Calculated properties

Calculations on the reaction O-ZrI3* + H2O → O-ZrI2(OH)* + HI (co-reactant's ligand exchange; following O-H* + ZrI4 → O-ZrI3* + HI; the grafted Zr is bonded to one O and one OH of the surface) on α-cristobalite SiO₂(101) slab with 4.9 single Si–OH groups per square nanometer of surface (1.63 nm² supercell) with transition-state theory on rev-vdW-DF2//r²SCAN+rVV10 (remark: r2SCAN+rVV10 missed its lab check on barriers) yield a log10 of the rate constant (s⁻¹) for reaction from the adsorbed state at 400 °C of 6.4.

Calculations on the first intermediate in the aqueous cleavage of the B-O bond of B(OH)2-OSi(OH)3 (a cluster model of borosilicate glass) by HF2⁻ (6 further explicit waters, etchant at 1 mol/L, associative path; at this point: adduct) with ωB97M-V/SMD//B3LYP-D4 yield a Wiberg bond order between the central B and the leaving O of 0.77, a partial charge on the central B from IAO population analysis of 0.92 e, an intrinsic atomic orbital (IAO) charge of the departing oxygen of -0.90 e and a B–F Wiberg index for the newly created bond of 0.65.

With transition-state theory on rev-vdW-DF2//r²SCAN+rVV10, we obtain for the etch step (*Ge)2(*GeBr)GeBr + HF(g) → (*Ge)2GeBrF + *GeHBr (HF breaking the Ge-Ge dimer bond) on (100) germanium with a 2×1 dimer reconstruction and every dimer atom singly Br-terminated (1.28 nm² surface cell) (remark: r2SCAN+rVV10 missed its lab check on barriers) a log₁₀[r(1 Torr, 25 °C)/s⁻¹] for reaction from the gas phase (r per free site) of -20.7, a log₁₀[r(1 Torr, 250 °C)/s⁻¹] for reaction from the gas phase (r per free site) of -10.6, a log₁₀[r(1 Torr, 600 °C)/s⁻¹] for reaction from the gas phase (r per free site) of -5.1, a log10 of the rate constant in s⁻¹ for reaction from the adsorbed state at 25 °C of -14.2 and a log10 of the rate constant in s⁻¹ for reaction from the adsorbed state at 250 °C of -2.7.

Calculations on a triangular cluster of 10 Rh adatoms on the (111) surface of Rh (space group Fm3̄m, no. 225) (no reconstruction, monatomic height, on regular lattice sites, (6×6) surface cell, bounded by B-type steps with triangular microfacets) with DFT (PBEsol) yield a relaxation-induced stabilization energy of 0.67 eV, an average nearest-neighbor distance within the island of 2.587 Å and an average height above the clean terrace of 2.09 Å.

With optB88-vdW//rev-vdW-DF2, we obtain for the surface reaction HN(CH₃)₂_ads → N(CH₃)₂_ads + H_ads on tetragonal MoSi₂(110) terminated by both Mo and Si atoms (remark: the same calculation in rev-vdW-DF2 missed its lab check) an activation barrier relative to the adsorbed reactant of 1.39 eV and a saddle-point energy with respect to the gaseous reactant of -0.01 eV.

Calculations on a W-on-Hf substitution adjacent to H in an interstitial position (W_Hf–Hᵢ) in monoclinic HfO₂ (charge -1, spin 1, about C1 symmetry, nucleus: Hf with 7 O at 2.03 to 2.27 Å, 3.3 Å from the atom with the most spin) with hybrid DFT (HSE06) (remark: hardly checked against measurements for such a metal; the isotropic part lacks core polarization) yield a ¹⁷⁷Hf principal hyperfine coupling constant (smallest in magnitude) of 11.7 MHz, an intermediate-magnitude principal value of the ¹⁷⁷Hf hyperfine tensor of 12.2 MHz and a principal component of A(¹⁷⁷Hf) with the largest absolute value of 13.0 MHz.

Calculations on a Cr-on-La substitution (CrLa) in hexagonal La₂O₃ (charge -2, spin 5/2, about C1 symmetry, nucleus: La with 8 O at 2.35 to 2.92 Å, 5.52 Å from the atom with the most spin) with PBEsol on HSE06 geometries (remark: this charge is never the stable one; the ground state is unsure) yield an integrated spin magnetization in the atom's Voronoi volume of 0.006 electrons.

With rev-vdW-DF2//r²SCAN+rVV10, we obtain for WF6 adsorbed on AlN(0001), with OH on three in four of the top Al atoms and H2O on the rest (coverage 1.00 per nm², intact) (remark: not checked against measurements; the slab has an unscreened polarization field; the surface is metastable, as it has a lower form; a bond of the surface opens) an adsorption energy, defined as E(adsorbate/surface) − E(surface) − E(free adsorbate) of -1.46 eV.

Calculations on a Sc-on-Zr substitution adjacent to H in an interstitial position (Sc_Zr–Hᵢ) in monoclinic ZrO₂ (space group P2₁/c, no. 14) (charge +1, spin 1/2, about C1 symmetry, nucleus: O with 3 Zr at 2.06 to 2.15 Å, 2.74 Å from the atom with the most spin) with r²SCAN on HSE06 geometries (remark: a lower, rearranged state exists; in a test radical the isotropic part was over 25% off the all-electron value) yield an isotropic part of the ¹⁷O hyperfine tensor of -8.68 MHz and an anisotropic part b of the ¹⁷O hyperfine interaction (A∥ = a_iso + 2b) of -9.75 MHz.

Calculations on wurtzite ZnO with Sn replacing Zn at the 180° domain wall on (213̄0) (IDB* wall with one kink per 2.5 unit cells, moving by kink propagation, q = +2, wall area per defect 89 Å²) with LDA on r²SCAN+rVV10 geometries (remark: not checked against measurements) yield a clean-wall barrier for an equal wall area of 0.524 eV.

Calculations on AlN (P63mc) with S on 1.39% of the N sites (6.7×10²⁰ cm⁻³) (periodic array of neutral dopants, at the undoped r2SCAN lattice, a competing form, site symmetry 3m) with DFT (r2SCAN) (remark: not checked against measurements) yield an energy relative to the preferred form with site symmetry m of 0.46 eV, an average bond length around S of 2.237 Å, a shortest nearest-neighbour bond length at the sulfur atom of 2.231 Å, a largest first-shell S–neighbor separation of 2.254 Å, an off-centre displacement of sulfur of 0.01 Å and a magnetic moment per dopant atom of 0.70 Bohr magnetons.

Calculations on the first transition state in the aqueous cleavage of the In-O bond of [In(OH)3-OSi(OH)3]⁻ (a cluster model of a silicate of In) by H3PO4 (3 further explicit waters, etchant at 1 mol/L, a path on which the metal first binds the new group; at this point: In-O forms and In-O breaks) with ωB97M-V/SMD//B3LYP-D4 yield a Wiberg bond order between the central In and the leaving O of 0.44, a partial charge on the central In from IAO population analysis of 1.52 e, an intrinsic atomic orbital (IAO) charge of the departing oxygen of -1.04 e and a forming-bond In–O Wiberg index of 0.27.